Simulation summary

hydroxylated monoclinic ZrO2 (-111) facet with 4.5 μ-OH groups per nm², surface Zr atom (bonded to 6 O, and to O of the adsorbate; 1.3 Å below the adsorbate-free surface's top heavy atom) beside the adsorbed product of the step O-Hf(NMe2)3* + H2O → O-Hf(NMe2)2(OH)* + HNMe2 (earlier: Hf(NMe2)4 binds at O-H and loses NMe2 as HNMe2), adsorption density 0.75 nm⁻²
functional: HSE06 ΔSCF on r2SCAN+rVV10 geometries
remark: its lab check passed, but had no case like this; the product may have lower forms; less sure, as electrons probably drifted into a level that the hole pulls down; less sure for a transition metal in a compound
Zr 3d5/2 core-level shift with respect to the substrate line: 0.35 eV

bare Co(0001), Zr atom (bonded to 4 Cl, and to 3 Co of the surface) of intact adsorbed ZrCl4, coverage 1.19 per nm²
functional: RPBE ΔSCF on r2SCAN+rVV10 geometries
remark: not checked against measurements; about the mean of a spin-split line; less sure for a transition metal in a compound
EB(Zr 3d5/2) + Φ(adsorbate-free surface) − EB(Zr 3d5/2 of Zr bonded to 4 Cl in gas-phase ZrCl4): -4.10 eV

bare Ru(0001), Zr atom (bonded to H, 3 N and C, and to 2 Ru of the surface) of intact adsorbed ZrCp(NMe2)3, coverage 0.99 per nm²
functional: RPBE ΔSCF on r2SCAN+rVV10 geometries
remark: not checked against measurements; partly dissociated, with a bond stretched by over 18%; less sure for a transition metal in a compound
core-level Zr 3d5/2 binding-energy shift (relative to Zr bonded to 3 N and 5 C in gaseous ZrCp(NMe2)3, after adding the adsorbate-free surface's work function): -0.56 eV

F/Si(111) (1 ML, one F on each top Si), Zr atom (in Cl3Zr; bonded to 3 Cl, and to 2 F of the surface) of reacted ZrCl4 (split into Cl3FZr (with F from the slab, on F) and Cl (on Si)), adsorption density 0.87 nm⁻²
functional: HSE06 ΔSCF on r2SCAN+rVV10 geometries
remark: not checked against measurements; an idealized termination; other products may be lower; less sure, as electrons probably drifted into a level that the hole pulls down; less sure for a transition metal in a compound
Zr 3d5/2 core-level shift with respect to Zr bound to 4 Cl atoms in gaseous ZrCl4: -0.53 eV

bare W(110), Zr atom (bonded to 4 Cl, and to 4 W of the surface) of intact adsorbed ZrCl4, coverage 0.88 per nm²
functional: r2SCAN ΔSCF on r2SCAN+rVV10 geometries
remark: not checked against measurements; partly dissociated, with a bond stretched by over 18%; less sure for a transition metal in a compound
EB(Zr 3d5/2) + Φ(adsorbate-free surface) − EB(Zr 3d5/2 of Zr bonded to 4 Cl in gas-phase ZrCl4): -4.77 eV
initial-state Zr 3d5/2 binding energy shift (vs. Zr bound to 4 Cl in gaseous ZrCl4, work function of the adsorbate-free surface added): -1.32 eV
final-state (FS) term of the Zr 3d5/2 CLS (ref. Zr bound to 4 Cl in ZrCl4 gas, adsorbate-free surface WF added): -3.45 eV